Computed values

amorphous oxide with a metal composition of In:Ga:Zn = 2:1:2, O atom (bonded to 1 Ga and 2 Zn at 1.86 to 1.94 Å), defect-free, quenched sample 5; r2SCAN (remark: such values missed their lab check; a learned potential made the glass); C_Q(¹⁷O): 4.05 MHz; EFG tensor asymmetry: 0.15
monoclinic HfO2 [P21/c], Tc on Hf's site, charge +2, spin 1/2, about C1 symmetry, nucleus: O with 1 Tc at 2.00 Å and 3 Hf at 2.22 to 2.38 Å, 2.0 Å from the atom with the most spin; r2SCAN on HSE06 geometries (remark: in a test radical the isotropic part was over 25% off the all-electron value); ¹⁷O Fermi contact term: -6.10 MHz; ¹⁷O anisotropic hfi parameter (A∥ − a)/2: -9.71 MHz
4H-SiC, C(Si)-N(C) complex, in its lowest form at each charge; r2SCAN (remark: not checked against measurements); lowest principal value of the elastic dipole tensor for q = -1, EF = E_VBM (positive = expansive): -18.5 eV; elastic dipole tensor, middle principal component, q = -1, EF at VBM, positive if the defect expands the lattice: -16.0 eV; largest principal value of the elastic dipole tensor in charge state -1 with the Fermi level at the VBM (positive for lattice expansion): 4.9 eV
Ir interstitial in a-Si4O5N2, charge 0, mean over cells; r2SCAN (remark: not checked against measurements; a learned potential made the glass); migration barrier over 10 Å from the lowest-energy site: 3.90 eV
MgF2(110) slab, top Mg atom (originally bonded to 5 F) carrying 1 OiPr (the surface has 1 F fewer), 1.58 nm² cell; r2SCAN+rVV10; Mg Bader charge: 1.78 e; total ligand charge by Bader partitioning: -0.83 e; displacement of the Mg atom away from the surface: 0.04 Å; length of the shortest bond between Mg and a surface atom: 1.93 Å; residual coordination number of the Mg atom to the surface: 4
amorphous Ga-Zn oxide (Ga:Zn = 1:5), Zn atom (bonded to 4 O; to 3 O without the defect; 3.78 Å from the defect) at an O vacancy with one H 2.5 Å away (charge -1; as H on metal; the missing O was bonded to 1 Ga and 3 Zn; the metals nearest to the vacant site are Ga at 1.6 Å, Zn at 1.6 Å, Zn at 1.7 Å, Zn at 2.5 Å and Ga at 3.2 Å); LAK on r2SCAN geometries (remark: such values missed their lab check; a learned potential made the glass; metals trap two of the electrons, and in HSE06 such forms are almost never as stable as charge +1); ⁶⁷Zn quadrupole coupling constant (C_Q): 42.2 MHz
β-Si3N4(0001) with 6.0 NH2 and 6.0 NH per nm², band of the N-H stretch of hydrogen-bonded NH2 bonded to Si (the lower in wavenumber of 2 such; one mode per cell) at the reacting site before the step N-Hf(NH2)(NMe2)2* + NH3 → N-Hf(NH2)2(NMe2)* + HNMe2 (earlier: Hf(NMe2)4 binds at N-H and loses NMe2 as HNMe2, then NH3 replaces the grafted group's NMe2 with NH2, releasing HNMe2), 1.5 nm² cell; r2SCAN+rVV10; mean length of the bonds involved in the stretch: 1.024 Å; Cartesian interatomic force constant along the bond: 36.8 eV/Å²; H···N H-bond distance: 2.08 Å
the gas-phase reaction Mn(OAc)2 → Mn(OAc) + OAc; a collision-limit estimate on ωB97M(2)//PBE0-D3(BJ) (remark: not checked against measurements); log10(k∞,max/s⁻¹) at 200 °C: -32.7; log10(k∞,max/s⁻¹) at 300 °C: -23.7; log10(k∞,max/s⁻¹) at 400 °C: -17.3
gas-phase protolysis Rh(C2H4)2Cp + CH3C(O)OH → Rh(CH3C(O)O)(C2H4)2 + CpH; PW6B95-D3(BJ)//ωB97X-D3(BJ) (remark: the same calculation in ωB97M-V missed its lab check on activation energies; part of the path wasn't followed, so the barrier may be higher); enthalpic barrier at 298 K from infinitely separated reactants along the singlet reaction path: 109.0 kJ mol⁻¹
a-GaZnO (Ga:Zn = 1:2), Zn atom (bonded to 4 O; 3.58 Å from the defect) at an O vacancy (charge +2; the missing O was bonded to 2 Ga and 1 Zn; nearest metals Zn at 2.8 Å, Ga at 2.9 Å, Ga at 3.0 Å, Zn at 3.0 Å and Ga at 3.3 Å); LAK on r2SCAN geometries (remark: such values missed their lab check; a learned potential made the glass; includes a lasting rearrangement of the glass); ⁶⁷Zn quadrupole coupling constant (C_Q): 30.2 MHz
rutile GeO2 [P42/mnm], point defect Pt(Ge), charge +1, spin 1/2, about D2h symmetry, nucleus: Pt with 6 O at 1.91 to 1.95 Å, part of the defect and with the most spin; HSE06; spin density integrated over the atom's Voronoi cell: 0.434 electrons; spin-up minus spin-down s occupation in the atom's PAW sphere: 0.002 electrons; p-projected spin magnetization within the atom's PAW sphere: 0.001 electrons; integrated d spin density inside the atomic PAW sphere: 0.430 electrons
clean Ge(100)-p(2×2) buckled-dimer surface after addition of 4.7 F atoms per nm², recoil ejection of GeF from the surface, kick along the outward normal to the group GeF as a whole, which has 3 Ge-Ge bonds to the surface and whose Ge lies 1.64 Å below the highest atom, 1.28 nm² cell at 0 K; HSE06 on r2SCAN geometries (remark: the same calculation in r2SCAN missed its lab check on differences between elements' cohesive energies); frozen-geometry removal energy E_rem of neutral GeF: 4.82 eV
NbB2 [P6/mmm], interstitial Cl diffusion, in the fastest direction, along [001], under 1 bar of Cl2, as if the solution stayed dilute and no compound formed; r2SCAN+rVV10 + harmonic transition-state theory on rescaled r2SCAN geometries and vibrations (remark: not checked against measurements; the real crystal is probably full of vacancies, unlike this ideal one; the small cell strains the interstitial, raising its energy; the small cell strains the saddle, raising its energy); log10 permeability in atoms/(m·s) at 100 °C: -144.1; log10 permeability in atoms/(m·s) at 400 °C: -72.1; log10 permeability in atoms/(m·s) at 800 °C: -38.6
surface reaction CH3C(CH)NH2_ads → CH3C(C)NH2_ads + H_ads on single-crystal Pt(111); r2SCAN+rVV10//rev-vdW-DF2 (remark: the same calculation in rev-vdW-DF2 missed its lab check); ETS − EIS, with the adsorbed reactant as initial state: 0.48 eV
a-GaZnO (Ga:Zn = 2:1), Ga atom (bonded to 5 O; to 4 O without the defect; 3.93 Å from the defect) at an O vacancy holding one H (charge +1; as H on metal; the missing O was bonded to 2 Ga and 2 Zn; nearest metals Ga at 2.2 Å, Zn at 2.4 Å, Ga at 2.4 Å, Zn at 2.6 Å and Ga at 3.5 Å); r2SCAN (remark: not checked against measurements; a learned potential made the glass; without the cell's charged background, about 0.2 eV higher per unit of positive charge; with the core hole its sign may differ); initial-state Ga 1s binding energy relative to the average for gallium in the defect-free film: 0.36 eV; initial-state Ga 1s core-level binding energy shift relative to the same atom in the defect-free structure: -0.21 eV
amorphous oxide with a metal composition of In:Ga:Zn = 2:1:3, Zn atom (bonded to 4 O; 3.33 Å from the defect) at an O vacancy holding one H (charge +1; as H on metal; the missing O was bonded to 2 In and 2 Zn; nearest metals Zn at 2.0 Å, In at 2.1 Å, In at 2.4 Å, Zn at 2.5 Å and Zn at 3.5 Å); HSE06 on r2SCAN geometries (remark: such values missed their lab check; a learned potential made the glass); ⁶⁷Zn quadrupole coupling constant (C_Q): 22.2 MHz
the reaction CH2C(O)CHCCH* → CH2CCHCCH* + O* on Al/Ir-terminated IrAl(110) precovered with 11.7 Al per nm², 1.02 nm² cell; harmonic transition-state theory on optB88-vdW//rev-vdW-DF2 (remark: the same calculation in rev-vdW-DF2 missed its lab check on clean surfaces' barriers; the surface itself rearranges); log10(k1/s⁻¹), forward step, T = 200 °C: 1.5; log10(k1/s⁻¹), forward step, T = 300 °C: 3.7; log10(k1/s⁻¹), forward step, T = 400 °C: 5.3
interstitial H near the interface of amorphous Al2O3 on amorphous Si3N4, 3.8 Å into the amorphous Si3N4 from interface 2, bonded to 1 N at charge +1, bonded to 1 Si at charge -1; HSE06 (remark: one site in one model; a metastable level; its rebonding leaves an atom further out short of a bond; the H stays a proton, with its electrons on the stack's own atoms; not converged with the cell's size; its depth differs with its charge; this method missed its lab check; includes rebonding); total mass-weighted displacement, 0/-1: 10.3 amu^½ Å
SiH2I2* scission to SiHI2* + H* on Si-terminated PtSi (011) (axis convention b < a < c) precovered by 17.7 Pt nm⁻², 1.58 nm² cell; r2SCAN+rVV10//rev-vdW-DF2 (remark: not checked against measurements; an adsorbed state may be short-lived; it may split as it lands; a pose with a barely broken bond is lower); reaction energy relative to isolated adsorbed species, without coadsorbate interactions: -1.31 eV
WSi2 [I4/mmm], point defect C(i), most stable site, C taken from CH4 with release of H2; RPBE on rescaled r2SCAN geometries (remark: not checked against measurements); solution energy without ZPE correction: 5.76 eV; ΔE_sol (with r2SCAN ZPE correction): 5.24 eV
a-InGaO (In:Ga = 2:1), Ga atom (neighbours O at 1.87, 1.91, 1.96 and 2.24 Å; H at 1.64 Å; nearest metal Ga at 2.81 Å; 1.64 Å from the defect) at an O vacancy holding one H (charge +1; as H on metal; the missing O was bonded to 2 In and 2 Ga; nearest metals Ga at 1.8 Å, In at 2.2 Å, Ga at 2.3 Å, In at 2.4 Å and Ga at 3.4 Å); HSE06 ΔSCF on r2SCAN geometries (remark: not checked against measurements; a learned potential made the glass; the structure isn't a minimum in HSE06; without the cell's charged background, about 0.2 eV higher per unit of positive charge); Ga 2p core-level shift (CLS) from the mean Ga binding energy in the pristine film: 0.13 eV
isolated neutral Ta–Hg atom pair, lowest electronic state found, spin-unrestricted; scalar-relativistic CCSD(T) (remark: less sure, as one determinant describes the pair poorly; unlike r2SCAN's); net unpaired electron count at an internuclear distance of 2 Å: 3
amorphous SiO2 (4.1 F nm⁻²), ligand transfer F* + CCl4 → Cl* + CFCl3, which hands Cl to a top Si atom (originally bonded to 3 O and 1 F), 1.45 nm² cell; RPBE//r2SCAN+rVV10 (remark: r2SCAN+rVV10 missed its lab check on barriers; a higher saddle may lie on the way; one patch of a glass that a learned potential made; the saddle covers only part of the step; the saddle may be that of another motion; the surface is metastable, as it has a lower form); activation energy from the adsorbed state: 2.41 eV; ETS relative to the separated reactants: 2.81 eV; barrier for the reverse step, starting from the adsorbed products: 1.02 eV; overall barrier including desorption (largest rise from any state to a later one): 2.81 eV
Hf silicate Si-O scission by F⁻(aq) (cluster model Si(OH)3-OHf(OH)3), 3 further explicit waters, etchant at 1 mol/L, associative path; PBE0-D3(BJ)/SMD//B3LYP-D4 (remark: this method missed its lab check; includes the metal's uptake of water; the metal may hold too few waters; forms with a further bridge, which can be much lower, were left out); Gibbs free energy of the first transition state (Si-F bond formation) relative to the separated reactants at 25 °C: 9.7 kJ mol⁻¹; Gibbs free energy of the first intermediate (adduct) relative to the separated reactants at 25 °C: 3.1 kJ mol⁻¹; Gibbs free energy of TS2 (2 H transfers) relative to the separated reactants at 25 °C: 25.8 kJ mol⁻¹; ΔG(separated reactants → adduct Int2) at 25 °C: -0.2 kJ mol⁻¹; ΔG‡ for Si-O bond cleavage via TS3 measured from the separated reactants at 25 °C: 16.5 kJ mol⁻¹